Crystal, Case, Method, Remark, Quadrupole coupling C_Q of ¹⁷O [MHz]
a-InGaZnO4 at a low density of 4.75 g/cm³, "O atom (bonded to 1 In and 2 Zn at 1.83 to 2.03 Å), defect-free, quenched sample 2", LAK on r2SCAN geometries, such values missed their lab check; a learned potential made the glass, 4.85